Calculated properties

Co3PtSi4 in R3 / PET-OMat-S (machine-learned potential) (remark: without LO-TO splitting) / highest zone-center phonon frequency: 394 cm⁻¹
cubic LaAlO3 in Pm-3m, +1% biaxial strain in the (111) plane / r²SCAN (remark: without LO-TO splitting) / highest zone-center phonon frequency: 648 cm⁻¹
ordered Ga0.75Al0.25As in Pmm2, +1% biaxial strain in the (100) plane / PET-OMAD-S (machine-learned potential) (remark: without LO-TO splitting) / highest zone-center phonon frequency: 348 cm⁻¹
GeV7C7Sn in P3m1 / MACE-MPA-0 (machine-learned potential) (remark: without LO-TO splitting) / highest zone-center phonon frequency: 625 cm⁻¹
In2AlAsSb2 in P3m1, +2% biaxial strain in the (0001) plane / PET-OMat-S (machine-learned potential) (remark: without LO-TO splitting) / highest zone-center phonon frequency: 295 cm⁻¹
In2GaAlO6 in P-6m2 / SevenNet-l3i5 (machine-learned potential) (remark: without LO-TO splitting) / highest zone-center phonon frequency: 678 cm⁻¹
ordered Ta0.8Nb0.2C in P-6m2 / PET-MAD-S 1.6 (machine-learned potential) (remark: without LO-TO splitting) / highest zone-center phonon frequency: 578 cm⁻¹
Mn2ZrTiO6 in R3 / SevenNet-0 (machine-learned potential) (remark: not the ground state; without LO-TO splitting) / highest zone-center phonon frequency: 610 cm⁻¹
B2 NiGa in Pm-3m / SCAN (remark: without LO-TO splitting) / highest zone-center phonon frequency: 214 cm⁻¹
GeSi2 in P-3m1, +1% biaxial strain in the (0001) plane / SevenNet-0 (machine-learned potential) (remark: without LO-TO splitting) / highest zone-center phonon frequency: 390 cm⁻¹
RuSi2 in Fm-3m / LDA (remark: without LO-TO splitting) / highest zone-center phonon frequency: 267 cm⁻¹
Sr3Ca3Au2Hg2 in Amm2 / PET-OMAD-S (machine-learned potential) (remark: without LO-TO splitting) / highest zone-center phonon frequency: 164 cm⁻¹